Calculated properties

r²SCAN gives an In atom (bonded to 5 O at 2.08 to 2.37 Å) in amorphous In-Ga-Zn oxide (In:Ga:Zn = 1:1:4) (defect-free, quenched sample 4) (remark: such values missed their lab check, which had only other elements; a learned potential made the glass) a C_Q(¹¹⁵In) of -235 MHz and an asymmetry ηQ of the quadrupole coupling tensor of 0.38. LAK on r2SCAN geometries predicts that an In atom (bonded to 6 O; 2.52 Å from the defect) at an O vacancy holding two H (charge +2; as one H on metal and a hydroxyl; the missing O was bonded to 3 In and 1 Zn; nearest metals Zn at 1.7 Å, In at 2.2 Å, In at 2.3 Å, In at 2.5 Å and Zn at 3.0 Å) in amorphous form of InGaZnO₄ (remark: such values missed their lab check, which had only other elements; a learned potential made the glass) has a C_Q(¹¹⁵In) of -215 MHz.